First-principles data

formula  case  theory  remark  result
amorphous oxide with a metal composition of In:Ga:Zn = 3:1:2  Ga atom (bonded to 4 O; 3.46 Å from the defect) at an O vacancy holding one H (charge +1; as H on metal; the missing O was bonded to 3 In; nearest metals In at 2.0 Å, In at 2.0 Å, In at 2.2 Å, Ga at 3.5 Å and Zn at 3.7 Å)  HSE06 on r²SCAN geometries  such values missed their lab check; a learned potential made the glass  ⁷¹Ga C_Q -13.1 MHz
Pt(001)/P4mm-PbTiO$_{3}$(001)/Pt(001) junction in short circuit  17 cation planes thick, ending in TiO2, fcc Pt strained to fit the film, abrupt single-domain model, with Sn in place of all the outermost cations at its top interface, polarized toward the top interface  RPBE on r²SCAN+rVV10 geometries  the same calculation in HSE06 missed its lab check; carriers spilled into the film in r2SCAN+rVV10, so barriers and fields reflect a pinned band edge, not the interface  electron SBH at the interface on the tail side of the polarization vector 1.07 eV; electron barrier Φ$_{e}$ at the interface with positive bound polarization charge 2.21 eV; depth of the valence-band maximum below the electrode Fermi level (P away from the interface) 0.76 eV; hole barrier Φ$_{h}$ at the interface with positive bound polarization charge -0.38 eV
H$_{3}$PO$_{4}$-assisted Si(NHSiH$_{3}$)(NH$_{2}$)$_{2}$-NHSiH$_{3}$ + H2O reaction (aqueous Si–N cleavage, silicon nitride cluster model)  associative attack at 1 molar etchant, with 3 more water molecules included explicitly  ωB97M-V/C-PCM//B3LYP-D4  this method missed its lab check  free energy of the pre-reaction complex with respect to the isolated reactants at 25 °C -7.8 kJ mol⁻¹; ΔG$_{TS1}$ relative to the sum of the isolated reactants (Si–O bond making, T = 25 °C) 23.6 kJ mol⁻¹; Gibbs free energy of the first intermediate (adduct) relative to the separated reactants at 25 °C 6.4 kJ mol⁻¹; TS2 free energy referenced to the free reactants (H-transfer step, T = 25 °C) 30.2 kJ mol⁻¹; ΔG of the second intermediate vs. separated reactants (adduct, 25 °C) 27.9 kJ mol⁻¹; Int3 adduct free energy vs. free reactants (25 °C) -39.1 kJ mol⁻¹
layered hexagonal (held flat) Al0.67Sc0.33N with compensating vacancies on 2.08% of the cation sites and compensating vacancies on 2.08% of the N sites  fully relaxed, single Al$_{31}$Sc$_{16}$N$_{47}$ SQS  GGA-PBEsol  -  lattice parameter a 3.437 angstrom; c 4.282 angstrom
chlorine substituted for aluminum at the coincidence-site-lattice (CSL) interface of RuAl(110) and Ti(0001)  area per solute 1.26 nm², surface cell ratio 10:18, relative rotation 5.3°, residual Ti strain -2.2% / -4.2%  RPBE  not checked against measurements; an idealized interface, with no sites tried inside the Ti  energy of the solute at its most stable segregation site minus that on a substitutional site in bulk RuAl -1.32 eV
clean Mo(110) surface  reaction Mo(NMe2)4 → C8H23MoN4* + H* (by C-H scission; Mo(NMe2)4 = tetrakis(dimethylamido)molybdenum) at a full inhibitor layer of bis(dimethylamino)dimethylsilane (bound by SiMe2(NMe2)2 → SiC6H17N2* + ½ H2; 2.0 per nm²), slab cell with a surface area of 1.54 nm²  r²SCAN+rVV10  not checked against measurements; the inhibitors move aside, over an unknown barrier  ΔE‡ relative to the separated reactants 1.08 eV; activation energy E$_{a}$ referenced to the adsorbed state 1.63 eV; shift of the transition-state energy by the inhibitor, inhibited less uninhibited surface, each at its best site 5.02 eV
a-Si$_{3}$N$_{4}$ with 4.3 NH$_{2}$/nm² and 4.3 NH/nm²  reaction [C2F3O2]* + HfCp(NMe2)3 → NMe2* + [C2F3O2]Hf(C5H5)(NMe2)2 (HfCp(NMe2)3 = (cyclopentadienyl)tris(dimethylamido)hafnium) at a full inhibitor layer of CF3COOH (bound by CF3COOH + NH2* → C2O2F3* + NH3; 3.4 per nm²), slab cell with a surface area of 1.16 nm²  optB88-vdW//r²SCAN+rVV10  not checked against measurements; a higher saddle may lie on the way; its edge-sharing tetrahedra may be unusually reactive; one patch of a glass that a learned potential made; the slab has a lower form  ΔE‡ relative to the separated reactants 1.94 eV; activation energy E$_{a}$ referenced to the adsorbed state 3.00 eV
dissociation of H from adsorbed SiHOC(CF$_{3}$)(CHC(CF$_{3}$)(O)), leaving SiOC(CF$_{3}$)(CHC(CF$_{3}$)(O))* with H* also adsorbed, at Ir(211)  -  harmonic transition-state theory on RPBE//rev-vdW-DF2  the saddle has no imaginary mode on a rigid slab; the saddle is mainly another motion than the bond's breaking  base-10 logarithm of the forward reaction rate constant in s⁻¹ at 200 °C 12.5; base-10 logarithm of the forward reaction rate constant in s⁻¹ at 300 °C 12.4; base-10 logarithm of the forward reaction rate constant in s⁻¹ at 400 °C 12.4; log10 of the site-normalized backward rate constant in s⁻¹ at unit coverages, 300 °C 2.3
amorphous oxide of In and Ga in the atomic ratio 1:2  In atom (neighbours O at 2.11, 2.14 and 2.37 Å; nearest metal In at 3.15 Å; 2.69 Å from the defect) with the most spin in its sphere at an O vacancy holding one H (charge 0; as H on metal; the missing O was bonded to 2 In and 1 Ga; nearest metals Ga at 1.6 Å, In at 2.2 Å, In at 2.7 Å, Ga at 3.1 Å and Ga at 3.4 Å)  LAK on r²SCAN geometries  not checked against measurements; a learned potential made the glass; the isotropic part lacks core polarization; this form is never the stable one in HSE06  isotropic part of the ¹¹⁵In hyperfine tensor 9283 MHz; ¹¹⁵In hyperfine coupling tensor principal component (smallest in magnitude) 9225 MHz; ¹¹⁵In A-tensor principal value (middle by absolute value) 9228 MHz; A$_{max}$(¹¹⁵In) (hyperfine principal value of largest magnitude) 9394 MHz
diamond (C)  point defect Mo$_\text{C}$, net magnetization 1 μB (q = +1), 2 μB (q = 0)  r²SCAN  this method missed its lab check  (+/0) charge transition level above the VBM 0.29 eV; (+/0) charge transition level below the CBM 4.07 eV
isolated neutral Li–Lu diatomic system  lowest-energy state found, ratio of the interatomic potential to the unscreened nuclear repulsion  scalar-relativistic r²SCAN  not checked against measurements  V(r)/[Z₁Z₂e²/(4πε₀r)] at a separation of 0.125 Å 0.368; V(r)/[Z₁Z₂e²/(4πε₀r)] at a separation of 0.15 Å 0.316; V(r)/[Z₁Z₂e²/(4πε₀r)] at a separation of 0.2 Å 0.234; V(r)/[Z₁Z₂e²/(4πε₀r)] at a separation of 0.25 Å 0.176; V(r)/[Z₁Z₂e²/(4πε₀r)] at a separation of 0.3 Å 0.137; V(r)/[Z₁Z₂e²/(4πε₀r)] at a separation of 0.35 Å 0.109
I2 stacking fault on (0 0 0 1) with displacement vector 1/3[1 0 -1 0] in hcp Ru  -  r²SCAN  -  V$_{exc}$ per unit area 0.08 angstrom; d$_{min}$(Ru-Ru) 2.63 angstrom